With PBEsol+DMFT, we obtain for FeGa2 [Fddd] a largest lasting magnetic moment of any d shell in the paramagnetic regime of 0.153 Bohr magnetons and a maximum equal-time d-shell moment of 1.759 Bohr magnetons. Calculations on Ga6P4SbAs [C222] with rSCAN yield a hole effective mass (harmonic mean over directions) of 0.178 m_e. Calculations on C2P2O6Te2 [C2/c] (at 6 GPa) with HISS+SOC yield a calculated Eg of 2.89 eV. Calculations on Ta2Re2S3Te5 [P3m1] with rVV10 yield a volume of 24.1 Å³/atom. Calculations on La2Ti2SiO9 [C2/m] with GW (G0W0@r²SCAN) yield a calculated Eg of 4.74 eV. With MACE-MPA-0 (machine-learned potential), we obtain for BaLuCuAlO5 [P4mm] an elastic stiffness coefficient c44 of 44.65 GPa, a ν (Hill average) of 0.258, a polycrystalline longitudinal sound velocity of 5.215 km/s, a transverse elastic wave velocity in the polycrystal of 2.980 km/s and an elastic-constant Debye temperature TD of 421.7 K. With CAM-B3LYP, we obtain for 8H-silicon carbide a calculated Eg of 5.88 eV. Experimentally, SiC (P63mc) has a band gap of 2.86 eV (8H, indirect, exciton gap). With vdW-DF, we obtain for HfCoGa2 [Cmcm] (+1% biaxial strain in the (100) plane) an electronic density of states near the Fermi level (within about 0.2 eV) of 0.439 states/eV per atom. Calculations on C6H18Cl4P2Si [P21/c] (at p = 0.5 GPa) with PBEsol+D3 (remark: doubtful) yield an effective mass of electrons of 2.02 m_e. With r²SCAN, we obtain for CaBi2O6 [P-31m] a hole effective mass (harmonic mean over directions) of 3.596 m_e, an isotropic shear modulus μ (Hill approximation) of 43.55 GPa, a Young's modulus (Voigt–Reuss–Hill average) of 112.7 GPa, an elastic stiffness coefficient c11 of 199.2 GPa, an elastic stiffness coefficient c12 of 103.0 GPa and an elastic stiffness coefficient c13 of 54.38 GPa. With PBEsol, we obtain for U2BiN2 [I4/mmm] (biaxially strained by +2.4% in the (001) plane, cell otherwise fixed) a mean nearest-neighbour distance of 2.489 Å, a shortest center-to-vertex distance in the N coordination polyhedron of 2.254 Å and a longest N–neighbour distance in the first coordination sphere of 2.254 Å. Calculations on MgZr2Pt9 [P4/mmm] with EAM (force field) yield an elastic stiffness coefficient c44 of 43.92 GPa, a ν (Hill average) of 0.437, a polycrystalline longitudinal sound velocity of 3.043 km/s, a transverse elastic wave velocity in the polycrystal of 1.016 km/s and an elastic-constant Debye temperature TD of 134.1 K. Calculations on PbHfS3 [R3c] (biaxially strained by -2.4% in the (0001) plane, cell otherwise fixed) with vdW-DF3-opt2 yield a calculated Eg of 1.01 eV. With r²SCAN, we obtain for 1T-PdSe2 [P-3m1] (started as C2/m) (remark: doubtful: it includes the strain energy of another functional's geometry) a ΔE (vs. Pnnm phase) of -31.83 meV atom⁻¹. With PBEsol, we obtain for TiW3Co8 [P-4m2] a volume of 11.7 Å³/atom. Calculations on CaGe2S3 [I4/mmm] with WC yield an effective mass of electrons of 0.15 m_e. Calculations on BiAlB2O6 [C2] (shear strain of +1.12% between the [100] and [010] directions) with LDA (remark: doubtful) yield a hole effective mass (harmonic mean over directions) of 1.924 m_e. With PBEsol, we obtain for Cr4AlN3 [P63/mmc] an electronic density of states near the Fermi level (within about 0.4 eV) of 0.928 states/eV per atom, a spin polarization around the Fermi energy of 36.80 % and a largest single-site spin moment (m_max) of 2.063 Bohr magnetons. Calculations on Nb2Sn [I4/mmm] with HSE06 yield an electronic density of states near the Fermi level (within about 0.2 eV) of 0.310 states/eV per atom and a Fermi-surface average of vF of 6.110 10⁵ m/s. Calculations on Ca2Fe2Ga2C [C2/m] with TM yield a net spin moment of 0.14 μ_B/atom. With HSE12s+SOC, we obtain for Hf5Hg4Al [P4/mmm] (at the lattice parameters of Hf5Zn4Al) an electronic density of states near the Fermi level (within about 0.2 eV) of 0.378 states/eV per atom. With r²SCAN, we obtain for Co3Ni [P4/mmm] a formation energy per atom of -0.02 eV per atom. Calculations on C26H18Se2 [P-1] (at p = 1 GPa) with r²SCAN (remark: doubtful) yield a hole effective mass (harmonic mean over directions) of 3.187 m_e. With LAK, we obtain for Sr2Ni4Mg3Zn3 [P2/m] (remark: doubtful: it includes the strain energy of another functional's geometry) a formation energy per atom of -0.08 eV per atom.